DFT results

Cu2In2SiS6 in Cc was studied in r²SCAN, where its energy above hull equals 47 meV/atom, its cohesive energy equals 3.81 eV/atom and its density equals 4.19 g/cm³. Experimentally, Cu2In2SiS6 (monoclinic) has a density of 4.2342 g/cm³ (X-ray density).

Within r²SCAN, the (010) face of β-PtO$_{2}$ (terminated by O over Pt) is found to have a work function of 6.88 eV.

An arsenic vacancy in tetragonal K$_{2}$Mg$_{2}$AsP in P4mm was studied in r2SCAN+rVV10 with HSE06 band edges, where its transition level above valence band (+2/+1) equals 0.49 eV, its transition level below conduction band (+2/+1) equals 1.78 eV, its transition level above valence band (+1/0) equals 2.04 eV and its transition level below conduction band (+1/0) equals 0.23 eV.

Within r2SCAN+rVV10 with HSE06 band edges, a copper interstitial defect in α-BeI$_{2}$ in Ibam is found to have a transition level above valence band (+1/-1) of 3.04 eV and a transition level below conduction band (+1/-1) of 1.74 eV.

A random alloy of Pb0.733La0.267Se in Fm-3m was studied in r2SCAN+rVV10 (remark: The cell didn't keep the structure that is given, since its atoms moved up to 0.9 Å from their sites and it was strained by 5%, so its values are those of a distorted form), where its volume equals 30.0 Å³ per atom.

Within r2SCAN with HSE06 band edges, a fluorine-on-oxygen substitution in monoclinic SrGa$_{2}$O$_{4}$ in P2$_{1}$/c (4e site at (0.19, 0.72, 0.42), most favorable growth conditions for the defect) is found to have a formation energy with Fermi level in mid gap of 0.08 eV.

Within r2SCAN+rVV10 with HSE06 band edges, a selenium vacancy in hexagonal La$_{3}$CuSiSe$_{7}$ in P6$_{3}$ (multiplicity 6, Wyckoff letter c, fractional position 0.11, 0.58, 0.73) (remark: further charges may be stable) is found to have a transition level above valence band (+2/0) of 0.80 eV and a transition level below conduction band (+2/0) of 1.48 eV.

A selenium vacancy in monoclinic TlSbP$_{2}$Se$_{6}$ in P2$_{1}$ (on the 2a site, fractional coordinates 0.09, 0.7, 0.23) was studied in HSE06 (remark: further charges may be stable), where its transition level above valence band (+2/0) equals 0.27 eV and its transition level below conduction band (+2/0) equals 1.81 eV.